With DFT (r2SCAN), we obtain for ScNi2Al (space group Fm-3m) a ΔH_f of -0.6 eV/atom.
Calculations on hexagonal BiTlS2 (space group P63/mmc) with optB86b-vdW yield a ΔH_f of -0.5 eV/atom.
Calculations on cubic SnHg3Li4 (space group Im-3m) with DFT (r2SCAN) yield a ΔH_f of -0.4 eV/atom.
Calculations on hexagonal NiPo (space group P63/mmc) with DFT (r2SCAN) yield a ΔH_f of 0.0 eV/atom.
Calculations on ZrTe2I2 (space group C2/m) with r2SCAN+rVV10 yield a ΔH_f of -0.9 eV/atom.
With DFT-PBEsol, we obtain for Mg2PdZn (space group Fm-3m) a ΔH_f of -0.4 eV/atom.
With DFT-PBE, we obtain for rhombohedral PtBaSe6 (space group R-3) a ΔH_f of -0.6 eV/atom.
Calculations on orthorhombic PdLaO2F (space group Pnma) with DFT (r2SCAN) yield a ΔH_f of -2.5 eV/atom.
Calculations on TbScW2C3 (space group Cm) with DFT (r2SCAN) yield a ΔH_f of -0.4 eV/atom.
With hybrid DFT (HSE06), we obtain for tetragonal TaO2F (space group P-4m2) a ΔH_f of -3.0 eV/atom.
With DFT (r2SCAN), we obtain for rock salt AgBr (space group Fm-3m) a ΔH_f of -0.5 eV/atom. In experiments on it, the formation enthalpy is -100.37 kJ/mol (298 K).
Calculations on tetragonal InCu3Se4 (space group P-4m2) with DFT-PBEsol yield a ΔH_f of -0.2 eV/atom.
With r2SCAN+rVV10, we obtain for hexagonal MnH3AsO6 (space group P63) a ΔH_f of -1.4 eV/atom.
With HSE06+D3, we obtain for orthorhombic SnSrS3 (space group Pnma) a ΔH_f of -1.4 eV/atom.
Calculations on hexagonal HgLi2B2 (space group P63/mmc) with r2SCAN+rVV10 yield a ΔH_f of -0.2 eV/atom.
Calculations on orthorhombic GaAgSeS (space group I212121) with hybrid DFT (HSE06) yield a ΔH_f of -0.6 eV/atom.